First-principles data

At the r2SCAN level, Ga2CN (P-4m2) shows a magnetization M of 0.0 μB per atom. At the PBEsol level, CaPdSi3 (I4mm) shows a crystal density of 4.43 g/cm^3, an energy above the lowest-energy combination of other phases of -10 meV/atom and a D(E_F) of 0.31 per eV per atom. At the r²SCAN+U level, Na2NiHfO4 (P2/m) shows a magnetization M of 0.0 μB per atom. According to r²SCAN, with HSE06's ε∞, nickel tantalate (Pbcn) has an ω_max(Γ) with LO–TO splitting of 873 1/cm and a maximum refractive index n over all polarization directions of 2.23. At the r2SCAN level, the (010) surface of Hg3CdGa2S2Cl6 (P-1) (remark: perhaps lowered by a distortion) shows a specific surface energy of 0.1 J/m2. Experimentally, TiO2 (phase not stated) has a formation enthalpy of -939.7 kJ/mol (298.15 K). According to r2SCAN, TiO2 (P2/m) has a formation enthalpy of -3.3 eV atom⁻¹. According to r²SCAN+D3, the (20-21) surface of LiBe2NOF6 (P3121) (remark: perhaps lowered by a distortion) has a specific surface energy of 0.4 J/m2. At the perturbation theory (r²SCAN) level, ordered SnTe0.25Se0.75 (Pm) (temperature: 900, bands: hse06, carriers: electrons, doping: 19) shows an ε_∞ (AMSET input) of 16.8. At the r2SCAN level, ReRuB4 (P-6m2) shows an average volume per atom of 9 Å³/atom. According to r2SCAN, Sr2La2CdZnTl2 (P-4m2) has a magnetization M of 0.0 μB per atom. According to r2SCAN, calcium antimonide (Pnma) has a magnetization M of 0.0 μB per atom. At the r2SCAN level, Ge9O3N10 (P21/m) shows a magnetization M of 0.0 μB per atom. At the r²SCAN+rVV10 level, Tl2Pd3PtTe6 (P-3m1) shows a crystal density of 8.88 g/cm^3, an energy above the lowest-energy combination of other phases of -7 meV/atom, a cohesive energy of 3.69 eV atom⁻¹ and a D(E_F) of 0.087 per eV per atom. According to r²SCAN+D4, TmOBr (P4/nmm) has a formation enthalpy of -3.3 eV atom⁻¹. Experiment gives InSe (hexagonal) a band gap of 1.32 eV (30 K). At the DD-RSH-CAM with spin-orbit coupling level, indium monoselenide (Pnma) shows a theoretical bandgap of 2.1 eV. At the r²SCAN+U level, Bi3Ni2TaO9 (P3c1) (temperature: 300) shows a four-phonon contribution to the total scattering rate of heat-carrying phonons at 300 K (BTE, r2SCAN+U) of 20.5 % and a Λ_50 (r2SCAN+U phonon BTE, 300 K) of 16.5 nm. Experiment gives Li2O2 (hexagonal, P63/mmc) a density of 2.31 g/cm³ (298 K). At the r2SCAN level, lithium peroxide (P-6m2) shows a crystal density of 2.33 g/cm^3, an energy above the lowest-energy combination of other phases of 31 meV/atom and a cohesive energy of 3.69 eV atom⁻¹. According to r²SCAN+U, Cu2HfO4 (I41/a) has a formation enthalpy of -2.1 eV atom⁻¹. According to r²SCAN+rVV10, Cu3Au-type La3In has a G of 24 GPa and an elastic modulus of 59 GPa. According to Boltzmann equation in the hybrid HSE06, CdZnS2 (P-4m2) has a relative coherence contribution to the lattice thermal conductivity at 300 K (BTE, HSE06) of 0.38 %, a max-to-min anisotropy ratio of the phonon thermal conductivity at 300 K from HSE06 BTE calculations of 1.04, a lowest principal lattice thermal conductivity (LTC) at 300 K from an HSE06 phonon BTE calculation of 15.38 W/(m·K), a mean relative phonon linewidth at 300 K (BTE, HSE06) of 1.23 % and an orientation-averaged phonon thermal conductivity at 300 K calculated with the HSE06 hybrid functional of 15.8 W/(m·K). According to r²SCAN+rVV10, B3ON2H (Cm) has a K_0 of 53 GPa. According to r2SCAN, the KNaNbOF5(310) surface (Pna21) (remark: perhaps lowered by a distortion) has a specific surface energy of 0.3 J/m2. At the HSE06+D3 level, InAl4BiSb4 (R3m) shows a magnetization M of 0.0 μB per atom. At the r2SCAN level, Co7ZnB4 (Cmmm) shows a maximum on-site magnetic moment of 1.50 μB, a J_s of 0.00 T, a spin polarization ratio at the Fermi energy (absolute value) of 0.00 % and an E(lowest non-FM order) − E(FM) of -10 meV per magnetic atom. At the r²SCAN+U level, Mg2Ni3O8 (R-3m) shows a magnetization M of 0.0 μB per atom. According to r2SCAN, MgNi (Fd-3m) (remark: the magnetic order is undecided) has a maximum on-site magnetic moment of 0.23 μB, a J_s of 0.00 T, a spin polarization ratio at the Fermi energy (absolute value) of 0.00 % and an E(lowest non-FM order) − E(FM) of 0.0 meV per magnetic atom. According to r²SCAN+rVV10, Bi3As (R-3m) has an average volume per atom of 32 Å³/atom. According to phonons alone in r²SCAN, at 300 K, CoNi2Ga2Ge (Cmcm) has an electronic mean free path ℓ at T = 300 K from r²SCAN, with any spin–orbit coupling correction included of 16.3 nm and an electron-phonon resistivity ρ_e-ph at T = 300 K of 8.36 μΩ-cm. At the r2SCAN level, TiNb2Se (P4/nmm) shows a K_0 of 61 GPa. According to r²SCAN+rVV10, MgSb2I2 (P-3m1) (temperature: 300) has a κ_L along c at 300 K (r2SCAN-BTE) of 0.55 W/(m·K). At the perturbation theory (r²SCAN) level, AgAs2 (Pca21) shows an ε_∞ (AMSET input) of 15.2. According to HSE06, LaTa3O9 (Pnma) has a Λ_50 at 300 K (phonon BTE, HSE06) of 11.0 nm and a HSE06-BTE ratio of four-phonon to total scattering for heat-conducting modes at T = 300 K of 6.6 %.